DFT results

Compound & Space group & Case & Method & Remark & γ_surf [J m-2] \\
\hline
Ti4Al3 & P6/mmm & (10-11) surface & DFT-r2SCAN & - & 2.14 \\
HgPt2Te3 & P-3m1, No. 164 & (0001) surface plane & r2SCAN+rVV10 & - & 0.39 \\
CaHo2ZrN4 & Fmm2, No. 42 & (010) surface plane & DFT-r2SCAN & - & 1.21 \\
Sc2RhGa & P4/mmm, No. 123 & (001) surface plane & DFT-r2SCAN & - & 1.53 \\
Mn5Ga2Si & I4/mmm, No. 139 & (100) surface plane & DFT-r2SCAN & - & 1.55 \\
PbTi3N2 & P63/mmc & (0001) surface & DFT-r2SCAN & - & 0.76 \\
TlScSe2 & R-3m, No. 166 & (0001) surface plane & r2SCAN+rVV10 & - & 0.34 \\
AgHg2BSe4 & I-4, No. 82 & (102) surface plane & r2SCAN+rVV10 & - & 0.31 \\
FeCo3Al2 & P-3m1, No. 164 & (10-13) surface plane & DFT-r2SCAN & - & 2.55 \\
Bi2O2Se & I4/mmm, No. 139 & (112) surface plane & DFT-r2SCAN & - & 0.47 \\
GeSi3O8 & P3221 & (10-10) surface & DFT-r2SCAN & - & 1.23 \\
Ti5Al2C3 & R-3m & (01-15) surface & DFT-r2SCAN & - & 2.24 \\
ZnAl2GeN4 & Pmn2_1, No. 31 & (110) surface plane & DFT-r2SCAN & - & 2.03 \\
CsCl-type TiFe & - & (221) surface plane, spin polarization neglected & DFT-r2SCAN & - & 3.25 \\
TiSnTe4 & Cmc2_1, No. 36 & (011) surface plane & r2SCAN+rVV10 & - & 0.33 \\
PON & Cc, No. 9 & (110) surface plane & r2SCAN+rVV10 & - & 1.44 \\
Y5Cd4Al & P4/mmm, No. 123 & (215) surface plane & DFT-r2SCAN & - & 1.18 \\
Mg2GeSiN4 & Pc, No. 7 & (032) surface plane & DFT-r2SCAN & may be polar & 2.19 \\
Sr2MgGe2O7 & P-421m & (102) surface & DFT-r2SCAN & - & 1.07 \\
Sc4Zn3Ga & R-3m, No. 166 & (12-38) surface plane & DFT-r2SCAN & - & 1.54 \\
CaMg4Ir & Pmma, No. 51 & (101) surface plane & DFT-PBEsol & - & 0.75 \\
Zn3BeTe4 & P-43m, No. 215 & (310) surface plane & DFT-r2SCAN & perhaps lowered by a distortion & 0.48 \\
KLi2P & P6/mmm & (10-10) surface & DFT-r2SCAN & - & 0.31 \\
ordered InSe0.75S0.25 & P6_3mc, No. 186 & (0001) surface plane & r2SCAN+rVV10 & - & 0.13 \\
Y2Zr3Si4 & P41212 & (110) surface & DFT-r2SCAN & - & 1.61 \\
TaRhP & Pnma, No. 62 & (112) surface plane & DFT-r2SCAN & - & 1.72 \\
Ag2BeSiTe4 & I-4, No. 82 & (102) surface plane & r2SCAN+rVV10 & - & 0.49 \\
AgZnGaS3 & Cm, No. 8 & (010) surface plane & DFT-r2SCAN & - & 0.41 \\
Sc3GaC & Pm-3m, No. 221 & (210) surface plane & DFT-r2SCAN & - & 1.93 \\
Ag2CdSiS4 & Pmn2_1, No. 31 & (230) surface plane & DFT-r2SCAN & perhaps lowered by a distortion & 0.29 \\
Fe4Zn & R-3m, No. 166 & (01-15) surface plane & DFT-r2SCAN & - & 2.16 \\
wurtz-kesterite Li2ZnSnSe4 & - & (010) surface plane & r2SCAN+rVV10 & - & 0.39 \\